Computed values

| Crystal | Method | Result |
|---|---|---|
| bismuth trifluoride (100) [Pnma]/Sb$_{2}$Te$_{2}$Se(0001) [R$\bar{3}$m] heterointerface | r²SCAN+rVV10 with HSE06 band edges | valence band discontinuity ΔE$_{v}$ (positive if higher in BiF$_{3}$) -3.32 eV; conduction band discontinuity ΔE$_{c}$ (positive if higher in BiF$_{3}$) 2.24 eV |
| lead sulfide (110) [Fm$\bar{3}$m]/Cu$_{3}$VS$_{4}$(110) [P$\bar{4}$3m] heterointerface | r²SCAN+rVV10 with HSE06 band edges | valence band discontinuity ΔE$_{v}$ (positive if higher in PbS) 0.350 eV; conduction band discontinuity ΔE$_{c}$ (positive if higher in PbS) -1.21 eV |
| zinc selenide (110) [F$\bar{4}$3m]/AlGaN$_{2}$(100) [Pmc2$_{1}$] [wurtzite (11-20)] heterointerface | r²SCAN+rVV10 with HSE06 band edges | valence band discontinuity ΔE$_{v}$ (positive if higher in ZnSe) 0.677 eV; conduction band discontinuity ΔE$_{c}$ (positive if higher in ZnSe) -1.37 eV |
| Cmm2 V2MoO8(100) on Fd-3m Si(111), fit 3 | r²SCAN+rVV10 with HSE06 band edges | valence band discontinuity ΔE$_{v}$ (positive if higher in V$_{2}$MoO$_{8}$) -1.24 eV; conduction band discontinuity ΔE$_{c}$ (positive if higher in V$_{2}$MoO$_{8}$) -0.407 eV |
| rubidium iodide (100) [Fm$\bar{3}$m]/zinc oxide (10$\bar{1}$0) [P6$_{3}$mc] heterointerface | r²SCAN+rVV10 with HSE06 band edges | valence band discontinuity ΔE$_{v}$ (positive if higher in RbI) -0.293 eV; conduction band discontinuity ΔE$_{c}$ (positive if higher in RbI) 1.79 eV |
| lanthanum oxyfluoride (001) [P4/nmm]/barium stannate (100) [Pm$\bar{3}$m] heterointerface | r²SCAN+rVV10 with HSE06 band edges | valence band discontinuity ΔE$_{v}$ (positive if higher in LaOF) 0.965 eV; conduction band discontinuity ΔE$_{c}$ (positive if higher in LaOF) 4.77 eV |
| Pbcn MgTe2O5(001) on Fm-3m PbS(110) | r²SCAN+rVV10 with HSE06 band edges | valence band discontinuity ΔE$_{v}$ (positive if higher in MgTe$_{2}$O$_{5}$) -0.910 eV; conduction band discontinuity ΔE$_{c}$ (positive if higher in MgTe$_{2}$O$_{5}$) 1.92 eV |
| I41/a SrMoO4(112) on P-3m1 La2O3(0001) | r²SCAN+rVV10 with HSE06 band edges | valence band discontinuity ΔE$_{v}$ (positive if higher in SrMoO$_{4}$) -1.46 eV; conduction band discontinuity ΔE$_{c}$ (positive if higher in SrMoO$_{4}$) -1.55 eV |
| Ag$_{3}$AsSe$_{3}$(11$\bar{2}$0) [R3c]/sodium azide (01$\bar{1}$2) [R$\bar{3}$m] heterointerface | r²SCAN+rVV10 with HSE06 band edges | valence band discontinuity ΔE$_{v}$ (positive if higher in Ag$_{3}$AsSe$_{3}$) 1.65 eV; conduction band discontinuity ΔE$_{c}$ (positive if higher in Ag$_{3}$AsSe$_{3}$) -2.24 eV |
| tricalcium tungstate (010) [P2$_{1}$/c]/boron phosphide (110) [F$\bar{4}$3m] heterointerface | r²SCAN+rVV10 with HSE06 band edges | valence band discontinuity ΔE$_{v}$ (positive if higher in Ca$_{3}$WO$_{6}$) -3.07 eV; conduction band discontinuity ΔE$_{c}$ (positive if higher in Ca$_{3}$WO$_{6}$) -0.402 eV |
| lanthanum yttrium oxide (100) [Pnma]/barium stannate (110) [Pm$\bar{3}$m] heterointerface | r²SCAN+rVV10 with HSE06 band edges | valence band discontinuity ΔE$_{v}$ (positive if higher in LaYO$_{3}$) 0.230 eV; conduction band discontinuity ΔE$_{c}$ (positive if higher in LaYO$_{3}$) 4.00 eV |
| copper(I) iodide (110) [F$\bar{4}$3m]/barium stannate (110) [Pm$\bar{3}$m] heterointerface | r²SCAN+rVV10 with HSE06 band edges | valence band discontinuity ΔE$_{v}$ (positive if higher in CuI) 2.37 eV; conduction band discontinuity ΔE$_{c}$ (positive if higher in CuI) 2.34 eV |